1. SiO2(101) (α-cristobalite, 4.9 single silanols/nm²), band of the bend of OH bonded to B (mixed with the B-O stretch of OH bonded to B; the 2nd highest in wavenumber of 3 such; one mode per cell) at the reacting site before the step B-O-H* + Hf(NMe2)4 → B-O-Hf(NMe2)3* + HNMe2 (earlier: BCl3 binds at O-H and loses Cl as HCl, then H2O replaces the grafted group's Cl with OH, releasing HCl (twice)), A_cell = 1.6 nm²: PBEsol (remark: not checked against measurements) IR intensity per cell with the field normal to the surface 9.9 km/mol